HSE06 hybrid DFT predicts that an oxygen vacancy near the a-Al2O3/β-Ga2O3(-201) interface (3.1 Å from interface 1 on the amorphous Al2O3 side) (remark: one site in one model; shallow levels aren't counted; a lower structure may be missing) has a stable charge across the gap of β-Ga2O3 of 2 e.